Simulation summary

CuOSbSe$_{2}$Sr (No. 11), hole carriers; HSE06 + spin-orbit coupling; highest power factor over relaxation time (300 K): 14 ×10¹⁰ W/(m K² s); highest power factor over relaxation time (600 K): 28 ×10¹⁰ W/(m K² s); highest power factor over relaxation time (900 K): 38 ×10¹⁰ W/(m K² s)
CaLiSn (No. 187); PBEsol + spin-orbit coupling; plasma energy: 2.4 eV; root mean square Fermi speed: 0.39 ×10⁶ m/s; coupling weighted logarithmic mean phonon energy: 13 meV; coupling weighted root mean square phonon energy: 19 meV; lambda times mean square phonon energy: 99 meV²; phonon energy below which half of lambda lies: 12 meV
Al$_{6}$B$_{5}$F$_{3}$O$_{15}$ (No. 176), 300 K; r2SCAN meta-GGA; lattice thermal conductivity: 15 W/(m K); isotopically pure lattice thermal conductivity: 15 W/(m K); lattice thermal conductivity in 100 nm grains: 9.2 W/(m K); lattice thermal diffusivity: 5.8 mm²/s; isochoric heat capacity: 2.67 MJ/(m³ K); heat capacity weighted anharmonic linewidth percent of frequency: 0.57
Bi2Sn4Se7 (C2/m), electrons; HSE06 + spin-orbit coupling; highest power factor over relaxation time (300 K): 20 ×10¹⁰ W/(m K² s); highest power factor over relaxation time (600 K): 24 ×10¹⁰ W/(m K² s); highest power factor over relaxation time (900 K): 23 ×10¹⁰ W/(m K² s)
CaFeLaMoO$_{6}$ (No. 7); r²SCAN+U and HSE06; elastic constant (C11): 271 GPa; elastic constant (C12): 151 GPa; elastic constant (C13): 121 GPa; elastic constant (C22): 263 GPa; elastic constant (C23): 120 GPa; elastic constant (C33): 295 GPa
BaO$_{3}$Ti (No. 20), conduction electrons; r²SCAN + spin-orbit coupling; Seebeck coefficient at 300 K (doping 1e+18 per cm³): -475 μV/K; Seebeck coefficient at 300 K (doping 1e+19 per cm³): -281 μV/K; Seebeck coefficient at 300 K (doping 1e+20 per cm³): -110 μV/K; Seebeck coefficient at 300 K (doping 1e+21 per cm³): -52 μV/K
Ca5Te4S (Immm); r²SCAN+rVV10; mean phonon frequency (Ca): 162 cm-1; mean phonon frequency (Te): 97 cm-1; mean phonon frequency (S): 171 cm-1
gamma-Ge$_{3}$N$_{4}$ (No. 227), 300 K; r2SCAN meta-GGA; median free path (heat carriers): 270 nm; median speed (heat carriers): 5.3 km/s; median lifetime (heat carriers): 45 ps